Calculated properties

CaZrNb2B8 (Immm) was studied in BEEF-vdW, where its density of states within about 0.4 eV of the Fermi energy equals 0.162 states/eV per atom.